an extra F atom in amorphous Al60Ti40, in one cell, at the most stable site, with nearby atoms Ti 2.05, Ti 2.05, Ti 2.08, Ti 2.12 Å away / DFT (r2SCAN) (remark: a learned potential made the glass) / F vib. freq. (lowest of 3, fixed host) 327 cm-1 / middle of the three F normal-mode frequencies in a rigid host 339 cm-1 / ν_max of the three F modes (host fixed) 424 cm-1